{"formula": "low-density a-InGaZnO4 (ρ = 5.53 g/cm³)", "case": "H atom (neighbours Ga at 1.59 Å (which has 3 O), Zn at 1.93 Å (2 O); nearest O at 2.77 and 2.80 Å) at an O vacancy holding one H (charge -1; as H on metal; the missing O was bonded to 1 Ga and 2 Zn; nearest metals Ga at 1.8 Å, Zn at 2.1 Å, Zn at 2.6 Å, In at 2.9 Å and Ga at 3.1 Å)", "xc": "DFT (r2SCAN)", "remark": "such values missed their lab check, which had only other elements; a learned potential made the glass; the structure isn't a minimum in HSE06; it may ionize in a larger cell; metals trap two of the electrons, and in HSE06 such forms are almost never as stable as charge +1; includes a lasting rearrangement of the glass", "²H C_Q [MHz]": 0.068, "electric field gradient asymmetry parameter": 0.27}